{"compound": "BaSrLaRuO6", "space_group": "No. 146", "method": "DFT (PBEsol)", "remark": "not the ground state", "V/N [Å³/atom]": 14.9}
{"compound": "BaMnSO", "space_group": "No. 11", "method": "r²SCAN+rVV10", "remark": "doubtful: it includes the strain energy of another functional's geometry", "E_f [eV atom⁻¹]": -2.27}
{"compound": "LiAgMoO4", "space_group": "No. 82", "method": "DFT-LDA", "lowest optical-branch frequency at the BZ center (negative for an imaginary mode) [cm⁻¹]": 71.37}
{"compound": "B4PAsSb2", "space_group": "No. 121", "method": "r²SCAN+D3(BJ)", "remark": "doubtful: it includes the strain energy of another functional's geometry", "E_f [eV atom⁻¹]": 0.10}